DFT results

[HSE06] La2NiS (Cmcm): theoretical bandgap = 0.00 eV
[r2SCAN+D3(BJ)-ATM] NbRu5Al4 (#123): theoretical bandgap = 0.00 eV
[LDA] HfTaMnAu9 (#139): magnetization M = 0.38 μ_B/atom
[HSE06] YbPb3, film, in (111) orientation,, about 8 Å thick, with Sn for the outermost Pb: WF = 3.72 eV
[PET-OMat-S+D3(BJ) (machine-learned potential)] Al10As8BiP (#81): bulk modulus K = 71 GPa
[PBEsol] RuPdGa2 (#123): softest optical mode frequency at q = 0 (negative if unstable) = 90.34 cm⁻¹
[r²SCAN] L12 PdCu3 (#221), chromium dopant on a copper site, 1 in 24 (remark: doubtful): substitution energy E_sub = 0.39 eV
[HSE06] Ba3ScPb2O9 (#164): density of states N(E) averaged over approximately EF ± 0.4 eV = 0.564 states/eV per atom
[AM05] BaSrNCl (#160), potassium dopant on a strontium site, 1 in 7: net spin magnetization integrated over the cell = 1 μB, largest on-site spin moment = 0.212 μB
[PBEsol] Cd5Zn2Se7 (Cm), P substituting for Se (site 1 of 7), 1 in 21: substitution energy E_sub = 1.91 eV
[r2SCAN+SOC] Y3RuAl3Sn2 (#189), (10-10) face, 12.4 Å film: theoretical bandgap = 0.00 eV
[PBEsol] CaRh2Al2 (#127) (remark: without LO-TO splitting): highest phonon wavenumber at q = 0 (without LO–TO splitting) = 351 cm⁻¹
[PET-OMat-S+D3(BJ) (machine-learned potential)] ScGaO3 (R3), neutral Sc interstitial, 40-atom cell, from the pure elements: formation enthalpy = -0.36 eV
[PET-OMat-S (machine-learned potential)] Ca6AuSb2 (#189), (10-10) face, 21.3 Å film: surface energy γ = 0.44 J m-2
[PBEsol] YScAu2Ga2 (#164): density of states N(E) averaged over approximately EF ± 0.2 eV = 0.433 states/eV per atom, GH = 54.93 GPa, aggregate Young's modulus Y (VRH) = 140.6 GPa, C11 = 226.9 GPa, C12 = 99.49 GPa, C13 = 55.39 GPa
[OFR2] Ru5Pt (#187) (remark: doubtful: it includes the strain energy of another functional's geometry): E_form = 0.01 eV per atom